Compound, Space group, Case, Method, Remark, Result
monoclinic Cd5HgO6, "C2/m, monoclinic", -, hybrid DFT (HSE06), or more, minimum vertical separation between the two lowest conduction bands near the CBM (HSE06) 3 eV; smallest HSE06 direct gap between the first and second conduction bands near the band edge (up to 5 eV) 5.00 eV
tetragonal CaPt2Zn4, "I4/mmm, tetragonal", -, DFT (r2SCAN), -, G 44 GPa; elastic modulus 117 GPa
Pt12Si5, I4/m, (321) surface, DFT (r2SCAN), perhaps lowered by a distortion, surface formation energy 1.41 J/m²
GaAlSb2, R3m, -, HISS, -, band gap calculated with HISS 1.26 eV; theoretical HISS minimum direct gap minus fundamental gap 0.00 eV
hexagonal Ag3Mg13, "P-6m2, hexagonal", -, DFT (r2SCAN), -, atomic volume 20.3 Å³ per atom
Ba5Bi3O, Pnma, (010) surface, the study of adsorption in HSE06+D4 (starting from r²SCAN's structures), -, ΔE_ads of H (HSE06-D4) -0.502 eV
(0001)-oriented alpha-tantalum hemicarbide surface, "P-3m1, trigonal", slab: large, DFT (r2SCAN), -, r²SCAN adsorption energy of H -1.36 eV
(10-10)-oriented hexagonal Al3CTa5 surface, "P6_3/mcm, hexagonal", -, DFT (r2SCAN), -, workfunction 4.56 eV